First-principles data

r2SCAN+rVV10 gives the reaction O-H* + ZnEt2 → O-ZnEt* + C2H6 (ZnEt2 = diethylzinc) at a full inhibitor layer of aniline (bound by aniline + OH* → C6H6N* + H2O; 4.2 per nm²) on non-crystalline HfO2 with 6.7 surface OH groups per square nanometer (supercell area of 1.19 nm²) (remark: not checked against measurements; one patch of a glass that a learned potential made) a transition-state energy referenced to the reactants at infinite separation of 0.67 eV, an activation barrier relative to the adsorbed state of 1.30 eV, an inhibitor-induced shift in transition-state energy (inhibited minus uninhibited surface, each at its best site) of 1.13 eV, a ΔE, separated reactants → adsorbed products of -1.21 eV and a net reaction energy with reactants and products at infinite separation of -1.30 eV.
optB88-vdW//r2SCAN+rVV10 gives the reaction MoCl5 → MoCl5* (between the inhibitors) at a full inhibitor layer of FC6H4NH2 (bound by FC6H4NH2 → C6H5NF* + ½ H2; 2.7 per nm²) on bare W(110) surface (supercell area of 1.48 nm²) (remark: not checked against measurements; the inhibitors move aside, over an unknown barrier; the top may be a constrained point on the way into the layer) a transition-state energy referenced to the reactants at infinite separation of 0.46 eV.
r2SCAN+rVV10 gives the reaction Ru(PhEt)(Et-chd) → Ru(PhEt)* + Et-chd* (Ru(PhEt)(Et-chd) = (1-ethyl-1,4-cyclohexadiene)(ethylbenzene)ruthenium) at a full inhibitor layer of acetylacetone (enol) (bound by Hacac → C5H7O2* + ½ H2; 2.7 per nm²), less one molecule per cell, on bare Cu(111) (1.48 nm² cell) (remark: not checked against measurements; from a constrained structure, not a true saddle; the inhibitors move aside, over an unknown barrier; the top may be a constrained point on the way into the layer) a transition-state energy referenced to the reactants at infinite separation of 0.27 eV and an inhibitor-induced shift in transition-state energy (inhibited minus uninhibited surface, each at its best site) of 0.55 eV.
r2SCAN+rVV10 gives the reaction Mo(CO)6 → Mo(CO)5* + CO* at a full inhibitor layer of 2,2,6,6-tetramethyl-3,5-heptanedione (enol) (bound by Hthd → C11H19O2* + ½ H2; 1.7 per nm²) on bare TiN(100) surface (supercell area of 1.78 nm²) (remark: not checked against measurements; an unconfirmed saddle) a transition-state energy referenced to the reactants at infinite separation of 0.02 eV and an inhibitor-induced shift in transition-state energy (inhibited minus uninhibited surface, each at its best site) of 1.11 eV.
r2SCAN+rVV10 gives the reaction Hf(MeCp)2Me2 → C14H19Hf* + H* (by C-H scission; Hf(MeCp)2Me2 = dimethylbis(methylcyclopentadienyl)hafnium) at a full inhibitor layer of aniline (bound by aniline → C6H6N* + ½ H2; 1.9 per nm²) on bare Ru(0001) surface (supercell area of 1.57 nm²) (remark: not checked against measurements) a transition-state energy referenced to the reactants at infinite separation of -0.65 eV, an activation barrier relative to the adsorbed state of 0.39 eV, an inhibitor-induced shift in transition-state energy (inhibited minus uninhibited surface, each at its best site) of 2.07 eV and a ΔE, separated reactants → adsorbed products of -1.42 eV.